Calculated properties

Formula; Space group; Case; Method; Remark; CBM effective mass [m_e]
lithium thiophosphate; I-42m; [110] axis strained by +2%, remaining dimensions unchanged; PBEsol; doubtful; 1.17
ilmenite-type zinc metasilicate; R-3; -; PBE; -; 0.33